DFT results

crystal, symmetry, functional, nearest-neighbour bond length d(P–N) [Å], nearest-neighbour bond length d(Ba–N) [Å]
Ba2 N3 P1, "Cmcm, No. 63", r2SCAN, 1.62, 2.74